[HSE06] Rb2B2S7 (space group C2/c): calculated direct band gap = 3.90 eV, calculated SOC-corrected band gap = 3.82 eV
[r²SCAN] Sr3MgRe2N6 (space group P-3m1): calculated direct band gap = 1.51 eV, calculated SOC-corrected band gap = 1.40 eV
[HSE06] Na3O(OH) (space group Ima2): calculated direct band gap = 2.80 eV, calculated SOC-corrected band gap = 2.75 eV
[HSE06] RbGeSbTe3 (space group P21/m): calculated direct band gap = 1.25 eV, calculated SOC-corrected band gap = 0.93 eV, calculated direct band gap with SOC = 1.19 eV
[HSE06] FrPH (space group P1): calculated direct band gap = 2.58 eV, calculated SOC-corrected band gap = 2.40 eV, calculated direct band gap with SOC = 2.56 eV
[r2SCAN+rVV10] K2UGeS4 (space group P2/m): calculated direct band gap = 0.89 eV, calculated SOC-corrected band gap = 0.70 eV
[r2SCAN+U] Tl2InNpI6 (space group R3): calculated direct band gap = 2.24 eV, calculated SOC-corrected band gap = 2.27 eV
[HSE06] PbAuO2 (space group P-1): calculated direct band gap = 1.91 eV, calculated SOC-corrected band gap = 1.26 eV, calculated direct band gap with SOC = 1.85 eV